First-principles data

- CsCl-type LuHg: linear response in PBEsol EPC constant λ 0.42
- ordered Sn0.5Ge0.5I2 (space group P2/m, no. 10): HSE06+D3 formation energy from the elements -0.42 eV per atom
- LaAsTe (space group Pnma, no. 62): r2SCAN+rVV10 calculated direct band gap 0.26 eV
- indium niobium sulfide InNbS2 (space group P-6m2, no. 187): r2SCAN+rVV10 calculated density 5.53 g/cm3, decomposition energy (negative if stable) -39 meV atom⁻¹, atomization energy per atom 4.95 eV per atom, DOS at E_F 0.35 per eV per atom